DFT results

With r²SCAN, we obtain for HgCdMg4S6 in P2/m a calculated Eg (direct) of 1.546 eV.